Simulation summary

Q: What does r2SCAN meta-GGA give for Cl at a vacancy of Al near Al on Li's site in Al3Li [Pm-3m] (remark: not checked against measurements; may not be converged with the cell's size)?
A: The formation energy relative to that of off-center Cl on Li's site is -0.96 eV.